Simulation summary

- Si(100)-(2×1), with one NH2 and one H on each dimer, and every NH2 on the same side of the row, recoil ejection of H from the surface, kick along the outward normal to the H atom, which has 1 H-N bond to the surface and is outermost, 1.18 nm² cell at 0 K, one trajectory after a recoil of 5.447 eV: r2SCAN molecular dynamics backward pull on the H atom 1.76 fs into the trajectory 4.96 eV/Å, backward pull on the H atom 4.1 fs into the trajectory 4.28 eV/Å, backward pull on the H atom 8.45 fs into the trajectory 0.44 eV/Å, backward pull on the H atom 14.72 fs into the trajectory 0.02 eV/Å, backward pull on the H atom 21.06 fs into the trajectory 0.03 eV/Å
- the gas-phase dissociative ionization e⁻ + AsPhCl2 → AsCl2 + Ph⁺ + 2 e⁻: r2SCAN-D4//ωB97X-D3(BJ) (remark: not checked against measurements) thermodynamic threshold energy at 0 K 11.09 eV
- H at the Σ5 symmetric tilt grain boundary on the (210) plane with [001] tilt axis in fcc Rh, one segregated atom for every 0.81 nm² of boundary: RPBE (remark: the same calculation in r2SCAN missed its lab check) impurity segregation energy at the preferred site with respect to an interstitial position in bulk Rh (negative = exothermic) -0.39 eV
- (001)-oriented polar orthorhombic Hf0.5Zr0.5O2 (space group Pca2_1) between short-circuited tantalum-terminated TaN(111) electrodes, 8 cation planes thick, ordered alloy, rock-salt TaN strained to fit the film, abrupt single-domain model, polarization counted from cubic fluorite, polarized from bottom to top, with one O moved from the film's outermost layer into the electrode at the top interface, one per 79 Å², neutral cell, planes counted from the interface that the polarization points away from: r2SCAN+rVV10 (remark: not checked against measurements; an electrode reconstructed; the vacancy moved or changed its form; the defect is spread over several sites) layer-averaged cation Bader charge (cation layer 1) 2.32 e, layer-averaged cation Bader charge (cation layer 2) 2.66 e, layer-averaged cation Bader charge (cation layer 3) 2.67 e, layer-averaged cation Bader charge (cation layer 4) 2.67 e, layer-averaged cation Bader charge (cation layer 5) 2.67 e, layer-averaged cation Bader charge (cation layer 6) 2.67 e
- sudburyite (palladium monoantimonide) in #194: r2SCAN + Boltzmann transport with electron-phonon scattering (remark: this method missed its lab check on Hall coefficients for a constant mean free path) ordinary RH at 295 K (H ∥ a, low-field limit, negative if electron-like) -0.918 ×10⁻¹⁰ m³/C, ordinary weak-field Hall coefficient at 295 K with the field along the c axis (negative for electron-like carriers) -1.82 ×10⁻¹⁰ m³/C, direction-averaged ordinary low-field Hall coefficient RH at 295 K (negative for electrons) -1.22 ×10⁻¹⁰ m³/C, phonon-limited Hall mobility at 295 K from direction-averaged transport coefficients 8.4 cm2/V·s
- OH-terminated amorphous Al2O3 (7.2 OH nm⁻²), reaction O-H* + WF6 → O-WF5* + HF at a full inhibitor layer of bis(dimethylamino)dimethylsilane (bound by SiMe2(NMe2)2 + H* → SiC4H12N* + C2H7N; 1.8 per nm²), 1.11 nm² supercell, gas pressure 10 Pa: transition-state theory on r2SCAN+rVV10 (remark: not checked against measurements; from a constrained structure, not a true saddle; one patch of a glass that a learned potential made; the slab has a lower form; the top may be a constrained point on the way into the layer; with estimated vibrations) log10 of net reaction events per site per second at 250 °C, disregarding competing reactions -1.4, log10 of net reaction events per site per second at 400 °C, disregarding competing reactions -1.0, log10 of net reaction events per site per second at 550 °C, disregarding competing reactions -0.7
- loss of one H atom from adsorbed CH3C(CH)NCHCHNC(CH2)CH3 to the Al/Ni-terminated NiAl(110) surface, leaving CH3C(CH)NCHCHNC(CH)CH3* and H*: optB88-vdW//rev-vdW-DF2 (remark: the same calculation in rev-vdW-DF2 missed its lab check) activation barrier relative to the adsorbed reactant 0.41 eV
- OH-terminated amorphous SiO2 (4.1 OH nm⁻²), reaction O-H* + Ti(NMe2)4 → O-Ti(NMe2)3* + HNMe2 (Ti(NMe2)4 = tetrakis(dimethylamido)titanium) at a full inhibitor layer of acetic acid (bound by AcOH + OH* → C2H3O2* + H2O; 3.4 per nm²), in-plane cell area 1.45 nm²: HSE06-D3(BJ)//r2SCAN+rVV10 (remark: not checked against measurements; from a constrained structure, not a true saddle; one patch of a glass that a learned potential made; the slab has a lower form) ETS − E(separated reactants) 0.49 eV, Ea from the adsorbed state 1.24 eV, inhibitor-induced shift in transition-state energy (inhibited minus uninhibited surface, each at its best site) 1.82 eV
- gas-phase CuI···Si2H6 adduct formed prior to ligand exchange to CuH and SiH3SiH2I, singlet state: PBE0-D3(BJ)//ωB97X-D3(BJ) (remark: not checked against measurements) enthalpy relative to the separated reactants at 298 K -99.9 kJ/mol
- amorphous HfO2 with an unpassivated surface, reaction Hf* + 2 BCl3(g) → [2 B in Hf's place, with 2 Cl adsorbed]* + HfCl4(g) at a top Hf atom (originally bonded to 5 O), 1.19 nm² slab cell: HSE06-D3(BJ)//r2SCAN+rVV10 (remark: not checked against measurements; one patch of a glass that a learned potential made) ΔE_rxn of the conversion -4.48 eV
- klockmannite CuSe in P63/mmc, r2SCAN structure: HSE06 + Boltzmann transport with a constant relaxation time (remark: the same calculation in r2SCAN missed its lab check on Hall coefficients for a constant mean free path; so anisotropic that a polycrystal's value can lie far from the mean) ordinary RH at 295 K (H ∥ a, low-field limit, negative if electron-like) 4.43 ×10⁻¹⁰ m³/C, ordinary weak-field Hall coefficient at 295 K with the field along the c axis (negative for electron-like carriers) 7.97 ×10⁻¹⁰ m³/C, direction-averaged ordinary low-field Hall coefficient RH at 295 K (negative for electrons) 5.61 ×10⁻¹⁰ m³/C
- In-Ga-Zn oxide (amorphous, 5:1:6 metal atomic ratio), O atom (bonded to 1 In and 3 Zn; 2.57 Å from the defect) at an O vacancy (charge 0; the missing O was bonded to 2 In and 2 Zn; nearest metals In at 1.4 Å, Zn at 2.2 Å, Zn at 2.6 Å, Zn at 2.6 Å and In at 2.7 Å): DFT-r2SCAN (remark: such values missed their lab check; a learned potential made the glass) ¹⁷O quadrupole coupling constant (C_Q) -1.63 MHz, EFG tensor asymmetry 0.78